Computed values

Task: estimate the DFT-r2SCAN result for the (0001) surface of Ba3CoNb2O9 (P-3m1) (remark: may be polar).
Answer: surface energy γ 1.43 J m-2

Task: estimate the r2SCAN+U result for orthorhombic YBiCr2O8 (No. 22).
Answer: ΔHf -2.21 eV per atom

Task: estimate the DFT-r2SCAN result for Sc2Zn (Pnma).
Answer: B0 72 GPa

Q: What does Boltzmann equation in r2SCAN, with Al's mass set to 69.7 give for monoclinic ordered Sc0.25Al0.75N (No. 8) (temperature: 300, mass of: Al, mass: 69.7)?
A: The average lattice thermal conductivity at 300 K (BTE, r2SCAN) with the atomic mass of one element changed is 72.55 W/(m·K), the maximum directional κL at 300 K from the r2SCAN phonon Boltzmann transport equation with one element's mass modified is 90.71 W/(m·K), the lowest directional κL at 300 K (r2SCAN, phonon BTE, mass of one element altered) is 58.44 W/(m·K), the lattice thermal conductivity anisotropy κ_max/κ_min at 300 K with one element's mass changed (BTE, r2SCAN) is 1.55, the direction-averaged κL at 300 K without isotope scattering (r2SCAN phonon BTE, modified atomic mass for one element) is 72.57 W/(m·K) and the r²SCAN BTE mode-averaged phonon linewidth normalized by frequency at 300 K with mass substitution on one element is 0.40 %.